Calculated properties

C interstitial defect in the vicinity of the nitrided SiO2/4H-SiC{0001} polar-face interface, 5.4 Å into the 4H-SiC from interface 2, the C face, (000-1), of 4H-SiC against nitrided SiO2, bonded to 1 C + 2 Si at charge +2, bonded to 4 Si at charge -2 by HSE06 hybrid DFT (remark: one site in one model; this method missed its lab check) → isotropic C-13 hyperfine coupling of the atom with the most spin (charge state 0) 18.0 MHz